Relaxed structures from a DFT study of these cases:
- TiBr4 adsorbed on a full inhibitor layer of butanethiol (bound by BuSH → C4H9S* + ½ H2; 6.1 per nm²) on bare Cu(111)
- the reaction TiBr4 → TiBr3* + Br* at a full inhibitor layer of butanethiol (bound by BuSH → C4H9S* + ½ H2; 6.1 per nm²) on bare Cu(111)
- the reaction [C4H9S]* + TiBr4 → Br* + [C4H9S]TiBr3 at a full inhibitor layer of butanethiol (bound by BuSH → C4H9S* + ½ H2; 6.1 per nm²) on bare Cu(111)
- TiBr4 adsorbed on a full inhibitor layer of butanethiol (bound by BuSH → C4H9S* + ½ H2; 6.1 per nm²), less one molecule per cell, on bare Cu(111)
- the reaction [C4H9S]* + TiBr4 → Br* + [C4H9S]TiBr3 at a full inhibitor layer of butanethiol (bound by BuSH → C4H9S* + ½ H2; 6.1 per nm²), less one molecule per cell, on bare Cu(111)

They can include metastable forms and reference structures, such as a clean host or a free molecule. Learned potentials proposed many of the starting structures, and made any amorphous part.

A slab (Br4C36Cu108H81S9Ti), relaxed in r2SCAN+rVV10 with the first 54 atoms held:
239
Lattice="13.0813 0 0 -6.5407 11.3288 0 0 0 32.5" pbc="T T F"
Cu 2.907 0 6
Cu 7.267 0 6
Cu 11.628 0 6
Cu 0.727 1.259 6
Cu 5.087 1.259 6
Cu 9.448 1.259 6
Cu -1.454 2.518 6
Cu 2.907 2.518 6
Cu 7.267 2.518 6
Cu 0.727 3.776 6
Cu 5.087 3.776 6
Cu 9.448 3.776 6
Cu -1.454 5.035 6
Cu 2.907 5.035 6
Cu 7.267 5.035 6
Cu -3.634 6.294 6
Cu 0.727 6.294 6
Cu 5.087 6.294 6
Cu -1.454 7.553 6
Cu 2.907 7.553 6
Cu 7.267 7.553 6
Cu -3.634 8.811 6
Cu 0.727 8.811 6
Cu 5.087 8.811 6
Cu -5.814 10.07 6
Cu -1.453 10.07 6
Cu 2.907 10.07 6
Cu 1.454 0 8.056
Cu 5.814 0 8.056
Cu 10.174 0 8.056
Cu -0.727 1.259 8.056
Cu 3.634 1.259 8.056
Cu 7.994 1.259 8.056
Cu 1.454 2.518 8.056
Cu 5.814 2.518 8.056
Cu 10.174 2.518 8.056
Cu -0.727 3.776 8.056
Cu 3.634 3.776 8.056
Cu 7.994 3.776 8.056
Cu -2.907 5.035 8.056
Cu 1.454 5.035 8.056
Cu 5.814 5.035 8.056
Cu -0.727 6.294 8.056
Cu 3.634 6.294 8.056
Cu 7.994 6.294 8.056
Cu -2.907 7.553 8.056
Cu 1.454 7.553 8.056
Cu 5.814 7.553 8.056
Cu -5.087 8.811 8.056
Cu -0.727 8.811 8.056
Cu 3.634 8.811 8.056
Cu -2.907 10.07 8.056
Cu 1.454 10.07 8.056
Cu 5.814 10.07 8.056
Cu 2.165 1.252 10.128
Cu 6.527 1.251 10.133
Cu 10.889 1.251 10.131
Cu -0.003 2.519 10.093
Cu 4.357 2.519 10.091
Cu 8.717 2.518 10.093
Cu 2.178 3.761 10.093
Cu 6.539 3.758 10.096
Cu 10.9 3.759 10.096
Cu -0.016 5.029 10.134
Cu 4.346 5.028 10.134
Cu 8.707 5.027 10.132
Cu -2.184 6.295 10.094
Cu 2.176 6.295 10.094
Cu 6.537 6.294 10.094
Cu -0.001 7.535 10.095
Cu 4.358 7.535 10.096
Cu 8.719 7.534 10.095
Cu -2.194 8.804 10.133
Cu 2.166 8.804 10.133
Cu 6.525 8.803 10.134
Cu -4.365 10.069 10.092
Cu -0.003 10.072 10.094
Cu 4.357 10.071 10.095
Cu -2.181 11.311 10.093
Cu 2.179 11.311 10.095
Cu 6.54 11.31 10.095
Cu 0.733 1.255 12.144
Cu 5.093 1.256 12.141
Cu 9.459 1.255 12.142
Cu 2.912 2.567 12.138
Cu 0.732 3.725 12.144
Cu 5.095 3.724 12.147
Cu 9.454 3.722 12.145
Cu -1.449 5.031 12.15
Cu 2.913 5.034 12.148
Cu 7.275 5.03 12.146
Cu -3.627 6.337 12.149
Cu -1.447 7.499 12.146
Cu 2.913 7.5 12.146
Cu 7.274 7.499 12.147
Cu -3.627 8.805 12.146
Cu 0.734 8.808 12.147
Cu 5.092 8.807 12.15
Cu -5.807 10.112 12.15
Cu -1.446 10.114 12.15
Cu 2.914 10.114 12.149
Cu -3.629 11.271 12.135
Cu 0.734 11.277 12.148
Cu 5.095 11.275 12.146
Cu -1.445 2.561 12.15
Cu 7.276 2.559 12.152
Cu 0.733 6.338 12.15
Cu 5.095 6.338 12.15
S 3.557 1.254 13.888
S 7.959 1.251 13.908
S 12.3 1.251 13.911
S 1.394 5.027 13.911
S 5.761 5.029 13.909
S 10.107 5.028 13.913
S -0.782 8.804 13.909
S 3.569 8.805 13.913
S 7.939 8.804 13.911
H 5.363 0.378 15.215
H 5.352 2.149 15.212
H 1.003 0.37 15.263
H 9.736 0.373 15.271
C 4.726 1.26 15.32
H 1 2.14 15.258
H 9.727 2.143 15.27
H -1.186 4.149 15.265
H 3.178 4.141 15.261
H 7.539 4.145 15.267
H -1.189 5.92 15.257
H 3.177 5.911 15.26
H 7.538 5.916 15.266
H -3.362 7.919 15.266
H 0.995 7.919 15.27
H 5.355 7.917 15.261
H -3.359 9.69 15.259
H 1 9.69 15.258
H 5.354 9.688 15.262
C 0.369 1.254 15.363
C 9.098 1.255 15.369
C -1.821 5.034 15.363
C 2.545 5.026 15.363
C 6.905 5.03 15.366
C -3.994 8.806 15.364
C 0.364 8.807 15.365
C 4.722 8.802 15.364
H 3.286 0.378 16.644
C 3.942 1.256 16.616
H 3.276 2.128 16.643
H 7.641 0.373 16.674
H 12.004 0.38 16.688
C -0.42 1.257 16.659
C 8.297 1.251 16.656
H -1.083 2.13 16.681
H 7.632 2.123 16.673
H 1.088 4.153 16.676
H 5.447 4.155 16.676
H 9.809 4.163 16.683
C -2.613 5.038 16.656
C 1.752 5.026 16.656
C 6.109 5.029 16.657
H -3.274 5.913 16.676
H 1.095 5.903 16.68
H 5.45 5.905 16.679
H -1.095 7.945 16.683
H 3.271 7.926 16.681
H 7.637 7.938 16.688
C -4.786 8.814 16.658
C -0.431 8.818 16.656
C 3.93 8.802 16.657
H -5.446 9.689 16.676
H -1.088 9.696 16.672
H 3.268 9.676 16.679
H 5.516 0.397 17.804
C 4.843 1.261 17.844
H 5.491 2.144 17.817
H 1.146 0.395 17.862
H 9.851 0.388 17.87
C 0.481 1.266 17.891
C 9.181 1.255 17.899
H 1.14 2.14 17.852
H 9.836 2.134 17.876
H 3.303 4.143 17.862
H -1.056 4.171 17.866
H 7.665 4.153 17.859
C -1.719 5.043 17.893
C 2.645 5.019 17.893
C 6.999 5.024 17.896
H -1.059 5.918 17.861
H 3.311 5.89 17.864
H 7.657 5.9 17.873
H -3.228 7.949 17.867
H 1.115 7.942 17.872
H 5.486 7.934 17.867
C -3.888 8.824 17.892
C 0.461 8.821 17.894
C 4.823 8.806 17.895
H -3.225 9.695 17.85
H 1.129 9.689 17.856
H 5.482 9.681 17.864
C 4.055 1.237 19.143
H 3.425 0.346 19.211
C 8.378 1.243 19.193
C -0.305 1.271 19.195
H 3.402 2.109 19.235
C -2.514 5.046 19.192
C 1.853 5.02 19.193
C 6.203 5.007 19.193
C -4.674 8.839 19.196
C -0.333 8.841 19.194
C 4.027 8.806 19.193
H 7.741 0.356 19.258
H 12.14 0.385 19.275
H -0.956 2.147 19.26
H 7.724 2.116 19.266
H 1.206 4.141 19.263
H 5.563 4.122 19.257
H 9.923 4.165 19.263
H -3.159 5.927 19.259
H 1.212 5.904 19.265
H 5.554 5.884 19.272
H 3.387 7.922 19.264
H -0.987 7.968 19.27
H 7.763 7.959 19.28
H -5.315 9.723 19.261
H -0.966 9.731 19.26
H 3.379 9.684 19.259
H 4.725 1.233 20.003
H 9.03 1.244 20.069
H 0.361 1.282 20.06
H -1.855 5.049 20.063
H 2.513 5.013 20.062
H 6.859 5 20.066
H 0.325 8.842 20.064
H 4.685 8.811 20.064
H -4.009 8.853 20.062
Br 2.399 0.176 22.322
Br 4.355 3.483 22.324
Br 6.243 0.139 22.356
Ti 4.324 1.269 23.115
Br 4.303 1.278 25.446

A slab (Br4C36Cu108H81S9Ti), relaxed in r2SCAN+rVV10 with the first 54 atoms held:
239
Lattice="13.0813 0 0 -6.5407 11.3288 0 0 0 32.5" pbc="T T F"
Cu 2.907 0 6
Cu 7.267 0 6
Cu 11.628 0 6
Cu 0.727 1.259 6
Cu 5.087 1.259 6
Cu 9.448 1.259 6
Cu -1.454 2.518 6
Cu 2.907 2.518 6
Cu 7.267 2.518 6
Cu 0.727 3.776 6
Cu 5.087 3.776 6
Cu 9.448 3.776 6
Cu -1.454 5.035 6
Cu 2.907 5.035 6
Cu 7.267 5.035 6
Cu -3.634 6.294 6
Cu 0.727 6.294 6
Cu 5.087 6.294 6
Cu -1.454 7.553 6
Cu 2.907 7.553 6
Cu 7.267 7.553 6
Cu -3.634 8.811 6
Cu 0.727 8.811 6
Cu 5.087 8.811 6
Cu -5.814 10.07 6
Cu -1.453 10.07 6
Cu 2.907 10.07 6
Cu 1.454 0 8.056
Cu 5.814 0 8.056
Cu 10.174 0 8.056
Cu -0.727 1.259 8.056
Cu 3.634 1.259 8.056
Cu 7.994 1.259 8.056
Cu 1.454 2.518 8.056
Cu 5.814 2.518 8.056
Cu 10.174 2.518 8.056
Cu -0.727 3.776 8.056
Cu 3.634 3.776 8.056
Cu 7.994 3.776 8.056
Cu -2.907 5.035 8.056
Cu 1.454 5.035 8.056
Cu 5.814 5.035 8.056
Cu -0.727 6.294 8.056
Cu 3.634 6.294 8.056
Cu 7.994 6.294 8.056
Cu -2.907 7.553 8.056
Cu 1.454 7.553 8.056
Cu 5.814 7.553 8.056
Cu -5.087 8.811 8.056
Cu -0.727 8.811 8.056
Cu 3.634 8.811 8.056
Cu -2.907 10.07 8.056
Cu 1.454 10.07 8.056
Cu 5.814 10.07 8.056
Cu 2.167 1.249 10.13
Cu 6.529 1.249 10.13
Cu 10.889 1.249 10.131
Cu -0.002 2.517 10.092
Cu 4.359 2.517 10.089
Cu 8.72 2.517 10.091
Cu 2.18 3.758 10.092
Cu 6.541 3.757 10.091
Cu 10.901 3.757 10.093
Cu -0.013 5.026 10.13
Cu 4.348 5.026 10.129
Cu 8.709 5.026 10.13
Cu -2.182 6.293 10.091
Cu 2.179 6.294 10.092
Cu 6.539 6.294 10.09
Cu 0 7.534 10.092
Cu 4.36 7.534 10.093
Cu 8.721 7.534 10.092
Cu -2.193 8.802 10.131
Cu 2.167 8.802 10.131
Cu 6.528 8.802 10.131
Cu -4.362 10.069 10.091
Cu -0.002 10.07 10.092
Cu 4.359 10.07 10.092
Cu -2.181 11.309 10.092
Cu 2.18 11.31 10.093
Cu 6.54 11.31 10.093
Cu 0.733 1.252 12.145
Cu 5.095 1.251 12.14
Cu 9.456 1.252 12.144
Cu -1.444 2.558 12.144
Cu 2.916 2.559 12.14
Cu 7.277 2.557 12.142
Cu 0.736 3.72 12.141
Cu 5.097 3.718 12.138
Cu 9.456 3.72 12.142
Cu -1.446 5.029 12.143
Cu 2.916 5.029 12.142
Cu 7.273 5.028 12.141
Cu -3.625 6.334 12.142
Cu 0.736 6.336 12.143
Cu 5.097 6.336 12.141
Cu -1.445 7.497 12.141
Cu 2.916 7.498 12.144
Cu 7.277 7.497 12.142
Cu -3.627 8.804 12.144
Cu 0.734 8.805 12.144
Cu 5.095 8.806 12.145
Cu -5.804 10.111 12.143
Cu -1.444 10.11 12.145
Cu 2.916 10.111 12.144
Cu -3.625 11.272 12.141
Cu 0.736 11.274 12.143
Cu 5.097 11.273 12.143
S 3.571 1.249 13.899
S 7.939 1.25 13.905
S 12.292 1.252 13.908
S 1.396 5.026 13.901
S 5.739 5.024 13.898
S 10.114 5.025 13.903
S -0.787 8.804 13.907
S 3.575 8.803 13.908
S 7.931 8.802 13.906
H 5.352 0.342 15.239
H 5.367 2.114 15.248
H 7.537 4.151 15.239
H 7.521 5.922 15.24
H -3.353 9.674 15.248
H 9.704 0.349 15.271
H 1.005 0.384 15.258
C 4.727 1.233 15.347
H 9.731 2.12 15.255
H 0.988 2.155 15.255
H -1.184 4.136 15.253
H 3.16 4.133 15.273
C 6.897 5.03 15.343
H -1.192 5.907 15.266
H 3.179 5.905 15.257
H -3.376 7.902 15.261
H 1.015 7.947 15.254
H 5.356 7.906 15.255
H 0.983 9.718 15.256
H 5.36 9.678 15.264
C 9.085 1.245 15.363
C 0.364 1.263 15.359
C -1.821 5.017 15.359
C 2.536 5.027 15.362
C -3.997 8.797 15.357
C 0.366 8.821 15.358
C 4.725 8.793 15.361
C 3.936 1.232 16.64
C -2.618 5.004 16.65
C 1.733 5.048 16.648
C 6.11 5.024 16.639
H 3.264 0.366 16.656
H 7.608 0.41 16.68
H 12.011 0.374 16.688
C -0.424 1.259 16.656
C 8.288 1.269 16.654
H -1.096 2.125 16.678
H 3.288 2.116 16.673
H 7.649 2.16 16.672
H 5.468 4.135 16.676
H 9.813 4.122 16.668
H 1.059 4.183 16.671
H -3.287 5.872 16.674
H 1.086 5.934 16.659
H 5.432 5.886 16.66
H -1.06 7.914 16.683
H 3.274 7.912 16.677
H 7.615 7.957 16.677
C -4.787 8.817 16.651
C -0.422 8.805 16.653
C 3.935 8.787 16.656
H -5.426 9.708 16.676
H -1.103 9.664 16.676
H 3.277 9.663 16.687
H 5.481 0.326 17.835
H 1.125 2.165 17.847
H 7.686 4.19 17.848
H 7.661 5.937 17.818
H 5.496 7.902 17.846
H -3.205 9.653 17.849
H 1.157 0.418 17.851
H 9.815 0.361 17.871
C 4.83 1.208 17.876
C 0.48 1.279 17.886
C 9.18 1.254 17.892
H 5.502 2.074 17.857
H 9.868 2.107 17.853
H -1.053 4.145 17.854
H 3.257 4.156 17.883
C -1.726 5.01 17.888
C 2.614 5.044 17.894
C 7.013 5.055 17.869
H -1.075 5.891 17.86
H 3.295 5.902 17.859
H -3.249 7.906 17.852
H 1.164 7.978 17.851
C -3.887 8.796 17.884
C 0.478 8.832 17.886
C 4.836 8.777 17.888
H 5.499 9.65 17.859
H 1.114 9.724 17.85
H 3.369 0.336 19.228
C 4.031 1.205 19.172
C -0.299 1.268 19.194
C 8.385 1.294 19.191
C -2.518 4.995 19.188
C 1.805 5.079 19.183
C 6.225 5.069 19.17
H 5.569 5.941 19.227
H 1.168 5.968 19.223
C -4.674 8.819 19.188
C -0.306 8.81 19.191
C 4.054 8.767 19.195
H 7.715 0.433 19.272
H 12.155 0.375 19.272
H -0.958 2.138 19.27
H 3.404 2.097 19.25
H 7.766 2.194 19.25
H 9.932 4.104 19.257
H 1.154 4.204 19.266
H 5.594 4.18 19.263
H -3.176 5.866 19.26
H -0.928 7.913 19.262
H 3.411 7.885 19.266
H 7.74 7.955 19.263
H 3.412 9.649 19.278
H -5.293 9.718 19.26
H -0.97 9.675 19.268
H 4.685 1.186 20.046
H 6.884 5.093 20.041
H 0.372 1.283 20.055
H 9.043 1.287 20.062
H -1.856 5.003 20.056
H 2.453 5.093 20.061
H -4.009 8.803 20.054
H 0.361 8.822 20.055
H 4.723 8.757 20.058
Br 6.305 2.642 22.248
Br 2.473 2.674 22.289
Br 4.404 5.972 22.292
Ti 4.405 3.755 23.074
Br 4.431 3.739 25.405

A slab (Br4C36Cu108H81S9Ti), relaxed in r2SCAN+rVV10 with the first 54 atoms held:
239
Lattice="13.0813 0 0 -6.5407 11.3288 0 0 0 32.5" pbc="T T F"
Cu 2.907 0 6
Cu 7.267 0 6
Cu 11.628 0 6
Cu 0.727 1.259 6
Cu 5.087 1.259 6
Cu 9.448 1.259 6
Cu -1.454 2.518 6
Cu 2.907 2.518 6
Cu 7.267 2.518 6
Cu 0.727 3.776 6
Cu 5.087 3.776 6
Cu 9.448 3.776 6
Cu -1.454 5.035 6
Cu 2.907 5.035 6
Cu 7.267 5.035 6
Cu -3.634 6.294 6
Cu 0.727 6.294 6
Cu 5.087 6.294 6
Cu -1.454 7.553 6
Cu 2.907 7.553 6
Cu 7.267 7.553 6
Cu -3.634 8.811 6
Cu 0.727 8.811 6
Cu 5.087 8.811 6
Cu -5.814 10.07 6
Cu -1.453 10.07 6
Cu 2.907 10.07 6
Cu 1.454 0 8.056
Cu 5.814 0 8.056
Cu 10.174 0 8.056
Cu -0.727 1.259 8.056
Cu 3.634 1.259 8.056
Cu 7.994 1.259 8.056
Cu 1.454 2.518 8.056
Cu 5.814 2.518 8.056
Cu 10.174 2.518 8.056
Cu -0.727 3.776 8.056
Cu 3.634 3.776 8.056
Cu 7.994 3.776 8.056
Cu -2.907 5.035 8.056
Cu 1.454 5.035 8.056
Cu 5.814 5.035 8.056
Cu -0.727 6.294 8.056
Cu 3.634 6.294 8.056
Cu 7.994 6.294 8.056
Cu -2.907 7.553 8.056
Cu 1.454 7.553 8.056
Cu 5.814 7.553 8.056
Cu -5.087 8.811 8.056
Cu -0.727 8.811 8.056
Cu 3.634 8.811 8.056
Cu -2.907 10.07 8.056
Cu 1.454 10.07 8.056
Cu 5.814 10.07 8.056
Cu 2.178 1.248 10.12
Cu 6.524 1.24 10.132
Cu 10.882 1.247 10.118
Cu 0.001 2.521 10.098
Cu 4.364 2.514 10.099
Cu 8.724 2.521 10.104
Cu 6.535 3.748 10.086
Cu 2.185 3.759 10.107
Cu 10.888 3.769 10.089
Cu -0.01 5.026 10.11
Cu 4.348 5.027 10.13
Cu 8.696 5.019 10.115
Cu -2.187 6.286 10.101
Cu 2.186 6.3 10.119
Cu 6.529 6.296 10.092
Cu -0.001 7.52 10.103
Cu 4.363 7.536 10.118
Cu 8.714 7.538 10.074
Cu -2.194 8.795 10.137
Cu 2.167 8.797 10.117
Cu 6.529 8.809 10.129
Cu -4.364 10.067 10.094
Cu -0.001 10.059 10.1
Cu 4.364 10.071 10.11
Cu -2.174 11.302 10.095
Cu 2.173 11.315 10.086
Cu 6.541 11.317 10.107
Cu 0.779 1.276 12.138
Cu 7.272 2.543 12.128
Cu 2.925 2.575 12.148
Cu 11.6 2.551 12.095
Cu 0.735 3.759 12.143
Cu -1.406 5.008 12.136
Cu 2.932 5.04 12.148
Cu 7.236 5.014 12.121
Cu 9.408 6.305 12.101
Cu 7.273 7.48 12.128
Cu -3.643 8.781 12.149
Cu 0.734 8.766 12.142
Cu 2.887 10.093 12.103
Cu -3.612 11.253 12.129
Cu 5.088 1.24 12.161
Cu 9.439 1.251 12.15
Cu 5.113 3.718 12.156
Cu 9.428 3.756 12.19
Cu 0.743 6.28 12.154
Cu 5.103 6.32 12.183
Cu -1.464 7.464 12.16
Cu 2.913 7.527 12.186
Cu 5.131 8.815 12.166
Cu -5.797 10.123 12.153
Cu -1.454 10.083 12.159
Cu 0.719 11.249 12.153
Cu 5.072 11.302 12.173
S -0.636 1.2 13.881
S 7.911 1.187 13.907
S 3.509 1.258 13.894
S -2.787 5.001 13.891
S 3.718 8.745 13.932
S -0.743 8.771 13.898
S 7.856 8.754 13.905
S 5.539 4.977 13.986
Br 1.473 5.019 14.25
H 7.585 4.056 14.889
H 7.612 5.83 14.904
C 7.002 4.95 15.126
H 1.127 0.205 15.181
H 9.872 1.605 15.242
H -1.422 3.543 15.23
H -3.354 7.889 15.161
H 1.099 9.584 15.215
H 2.917 11.217 15.223
H 5.38 0.716 15.312
C 9.049 0.896 15.339
H 5.024 2.457 15.3
H 5.453 7.806 15.305
C -4.037 8.725 15.327
H -3.463 9.654 15.268
C 0.064 0.365 15.375
C 4.583 1.46 15.387
H 0.896 7.828 15.388
C 0.371 8.787 15.382
H 6.106 10.723 15.428
C -2.236 4.229 15.475
H 3.913 6.943 15.514
C 4.379 7.93 15.466
H 9.988 3.654 15.835
H -0.942 5.808 16.143
H 0.387 2.143 16.533
C -1.826 5.267 16.499
H -1.005 9.954 16.541
C 8.282 1.07 16.636
C -0.175 1.205 16.612
C 3.757 1.299 16.65
H 2.91 1.993 16.627
H 7.744 2.025 16.621
C 6.532 4.943 16.568
H -2.63 6.005 16.607
H 7.723 7.657 16.639
C -4.803 8.602 16.631
C -0.454 9.008 16.635
H 4.496 9.771 16.571
H 3.333 0.287 16.672
H 7.511 0.295 16.709
H 11.848 1.479 16.671
H 5.866 4.09 16.734
H -1.211 8.222 16.713
C 4.075 8.766 16.694
H 7.529 9.396 16.691
H 5.931 5.836 16.767
H 2.991 8.894 16.787
H 8.291 3.981 17.366
H 8.367 5.729 17.389
C 7.694 4.88 17.557
H 9.769 0.08 17.841
H 1.285 0.212 17.845
H 9.935 1.823 17.777
H -0.67 3.959 17.752
C -1.541 4.614 17.849
H -3.15 7.867 17.795
C -3.885 8.676 17.847
H -3.306 9.605 17.802
H 1.181 9.781 17.805
C 0.219 0.461 17.883
H 5.486 0.923 17.882
C 9.197 1.015 17.855
C 4.578 1.536 17.915
H 4.914 2.578 17.933
H 5.711 8.044 17.894
C 0.383 9.038 17.911
H 6.224 10.834 17.914
H 0.887 8.073 18.048
C 4.622 8.133 17.973
H 10.697 3.968 18.122
H 4.233 7.113 18.064
Br 2.36 4.779 18.302
H -0.488 6.306 18.701
C 7.203 4.883 18.995
C -1.303 5.626 18.958
H -1.003 10.307 18.988
C -0.079 1.26 19.141
H 0.443 2.219 19.127
H -2.199 6.228 19.141
C -0.463 9.369 19.133
H 3.483 0.188 19.224
C 8.439 1.142 19.169
C 3.792 1.237 19.185
H 11.933 1.469 19.23
H 2.889 1.847 19.236
H 7.88 2.079 19.209
H 6.559 4.023 19.192
H 6.608 5.774 19.203
C -4.636 8.6 19.169
C 4.26 8.927 19.222
H 4.675 9.938 19.189
H 7.724 0.325 19.291
H 7.898 7.658 19.256
H -1.201 8.587 19.325
H 3.176 9.014 19.331
H -5.36 9.413 19.26
H 8.029 4.854 19.71
H -1.04 5.135 19.898
H 0.237 0.728 20.04
H 9.118 1.12 20.023
H -3.951 8.666 20.017
H 0.15 9.469 20.029
H 4.383 1.445 20.079
H 4.642 8.437 20.121
Ti 2.376 5.103 20.654
S 4.532 5.133 21.254
Br 1.456 7.182 21.305
Br 1.296 3.37 21.843
H 4.335 7.724 22.605
H 5.931 7.065 22.941
C 4.353 5.623 23.021
H 3.305 5.537 23.311
C 4.882 7.029 23.25
H 4.914 4.882 23.596
H 2.788 8.373 24.505
C 4.749 7.476 24.708
H 5.292 8.419 24.824
H 2.743 6.732 25.141
C 3.306 7.667 25.157
H 5.253 6.752 25.358
H 3.26 8.055 26.176

A slab (C36Cu108H81S9), relaxed in r2SCAN+rVV10 with the first 54 atoms held:
234
Lattice="13.0813 0 0 -6.5407 11.3288 0 0 0 27.5" pbc="T T F"
Cu 2.907 0 6
Cu 7.267 0 6
Cu 11.628 0 6
Cu 0.727 1.259 6
Cu 5.087 1.259 6
Cu 9.448 1.259 6
Cu -1.454 2.518 6
Cu 2.907 2.518 6
Cu 7.267 2.518 6
Cu 0.727 3.776 6
Cu 5.087 3.776 6
Cu 9.448 3.776 6
Cu -1.454 5.035 6
Cu 2.907 5.035 6
Cu 7.267 5.035 6
Cu -3.634 6.294 6
Cu 0.727 6.294 6
Cu 5.087 6.294 6
Cu -1.454 7.553 6
Cu 2.907 7.553 6
Cu 7.267 7.553 6
Cu -3.634 8.811 6
Cu 0.727 8.811 6
Cu 5.087 8.811 6
Cu -5.814 10.07 6
Cu -1.453 10.07 6
Cu 2.907 10.07 6
Cu 1.454 0 8.055
Cu 5.814 0 8.055
Cu 10.174 0 8.055
Cu -0.727 1.259 8.055
Cu 3.634 1.259 8.055
Cu 7.994 1.259 8.055
Cu 1.454 2.518 8.055
Cu 5.814 2.518 8.055
Cu 10.174 2.518 8.055
Cu -0.727 3.776 8.055
Cu 3.634 3.776 8.055
Cu 7.994 3.776 8.055
Cu -2.907 5.035 8.055
Cu 1.454 5.035 8.055
Cu 5.814 5.035 8.055
Cu -0.727 6.294 8.055
Cu 3.634 6.294 8.055
Cu 7.994 6.294 8.055
Cu -2.907 7.553 8.055
Cu 1.454 7.553 8.055
Cu 5.814 7.553 8.055
Cu -5.087 8.811 8.055
Cu -0.727 8.811 8.055
Cu 3.634 8.811 8.055
Cu -2.907 10.07 8.055
Cu 1.454 10.07 8.055
Cu 5.814 10.07 8.055
Cu 6.529 1.242 10.13
Cu 10.88 1.245 10.129
Cu 2.167 1.25 10.117
Cu -0.008 2.507 10.076
Cu 4.36 2.507 10.115
Cu 8.716 2.516 10.096
Cu 2.192 3.744 10.1
Cu 6.535 3.744 10.105
Cu 10.889 3.762 10.077
Cu -0.024 5.024 10.088
Cu 4.366 5.024 10.112
Cu 8.698 5.025 10.135
Cu -2.186 6.296 10.093
Cu 2.191 6.303 10.1
Cu 6.532 6.293 10.097
Cu -0.008 7.538 10.082
Cu 4.359 7.543 10.115
Cu 8.72 7.53 10.094
Cu -2.194 8.797 10.144
Cu 2.166 8.797 10.125
Cu 6.531 8.804 10.133
Cu -4.368 10.061 10.087
Cu 0 10.063 10.109
Cu 4.367 10.072 10.112
Cu -2.179 11.31 10.105
Cu 2.177 11.307 10.089
Cu 6.539 11.314 10.116
Cu 0.743 1.3 12.149
Cu -1.459 2.556 12.102
Cu 9.456 3.721 12.147
Cu 0.738 3.797 12.096
Cu -1.417 5.015 12.12
Cu 2.891 5.024 12.108
Cu 0.744 6.245 12.096
Cu -3.619 6.317 12.147
Cu 7.286 7.469 12.137
Cu 2.894 10.087 12.113
Cu -3.653 11.287 12.103
Cu 9.423 1.241 12.151
Cu 5.129 1.252 12.16
Cu 7.294 2.548 12.161
Cu 2.88 2.574 12.196
Cu 5.085 3.725 12.163
Cu 7.248 5.015 12.155
Cu 5.079 6.334 12.156
Cu -1.434 7.472 12.163
Cu 2.876 7.477 12.203
Cu -3.642 8.806 12.155
Cu 0.728 8.761 12.152
Cu 5.129 8.812 12.161
Cu -5.807 10.126 12.161
Cu -1.459 10.105 12.161
Cu 0.747 11.25 12.161
Cu 5.069 11.303 12.195
S -0.668 1.214 13.917
S 3.659 1.3 13.876
S 5.652 5.034 13.939
S 10.192 4.995 13.887
S 3.681 8.745 13.888
S -0.773 8.768 13.907
S 7.858 8.754 13.908
S 7.708 1.225 13.967
H 1.278 0.308 15.03
H 9.721 0.369 15.017
H 9.616 2.136 15.129
H -1.047 3.984 15.079
H 7.446 3.978 15.132
H 7.668 5.732 15.07
H -0.929 5.757 15.086
C 9.055 1.204 15.243
H 5.02 2.732 15.214
C -1.606 4.911 15.227
H 1.011 7.788 15.22
H -3.331 7.923 15.152
C 6.943 4.94 15.271
H 5.372 7.802 15.3
C -4.039 8.735 15.335
H 1.002 9.563 15.31
H -3.491 9.681 15.293
C 0.249 0.484 15.352
C 0.378 8.668 15.364
C 4.161 2.108 15.463
C 4.318 8.026 15.478
H 6.312 10.848 15.531
H 3.771 7.093 15.637
H 3.332 2.755 15.766
H 5.34 0.466 16.178
H 0.744 2.315 16.373
H 4.661 9.922 16.44
C 4.493 1.075 16.518
H 3.644 0.393 16.644
C 8.433 1.084 16.622
C 0.179 1.394 16.56
H 10.02 4.137 16.588
C -2.328 4.95 16.556
H -2.909 5.879 16.618
H 7.773 7.594 16.639
H -1.057 7.695 16.619
C -4.792 8.561 16.64
C -0.425 8.59 16.647
C 4.12 8.987 16.633
H 7.918 0.12 16.712
H -0.861 1.692 16.738
H 7.659 1.851 16.738
C 6.334 5.061 16.657
H 3.06 9.251 16.712
H 7.511 9.327 16.721
H -1.105 9.447 16.707
H 5.503 4.361 16.78
H 5.897 6.055 16.794
H 7.867 3.834 17.539
H 1.732 0.321 17.6
H 10.219 0.436 17.634
H 9.997 2.174 17.616
H 8.202 5.544 17.617
C 9.465 1.224 17.737
H 5.71 2.357 17.739
H -0.78 3.949 17.674
C 7.399 4.809 17.724
C -1.389 4.855 17.748
S 2.442 5.064 17.729
H -0.671 5.679 17.698
C 0.722 0.696 17.805
H 1.174 7.71 17.795
H -3.096 7.877 17.779
C -3.865 8.653 17.849
H -3.328 9.608 17.816
C 4.814 1.739 17.855
H 5.655 8.134 17.883
C 4.585 8.364 17.949
C 0.463 8.541 17.889
H 1.061 9.46 17.938
H -6.433 11.142 18.018
H 4.005 2.431 18.119
H 4.065 7.407 18.078
H 5.855 0.043 18.711
H 1.368 2.5 18.789
C 5.039 0.725 18.965
C 0.758 1.622 19.011
H 4.141 0.122 19.134
C 8.834 1.161 19.121
H 10.239 4.032 19.134
C -2.147 4.874 19.069
C 6.854 4.852 19.141
C 4.33 9.264 19.15
H 4.871 10.211 19.069
H 0.648 5.723 19.186
H -2.739 5.789 19.176
H -0.921 7.463 19.165
H 7.966 7.559 19.243
C -0.351 8.395 19.169
C -4.608 8.524 19.17
H 3.267 9.5 19.243
H 8.317 0.211 19.275
H -0.248 1.971 19.265
H 8.098 1.96 19.253
H 6.042 4.134 19.273
C 1.643 5.302 19.347
H -1.065 9.214 19.282
H -5.366 9.304 19.273
H 6.45 5.839 19.374
H 4.384 5.783 19.745
H 1.483 4.325 19.815
H 1.17 1.122 19.89
H 5.293 1.212 19.908
H 9.586 1.262 19.907
H 7.634 4.629 19.873
H -1.467 4.813 19.92
H 2.436 7.221 19.901
H -3.925 8.606 20.018
H 0.293 8.384 20.05
H 4.644 8.78 20.077
C 2.386 6.212 20.322
H 3.534 3.599 20.491
C 3.795 5.746 20.662
C 3.853 4.335 21.234
H 1.788 6.281 21.242
H 4.247 6.451 21.368
H 4.867 4.075 21.542
H 3.204 4.234 22.109
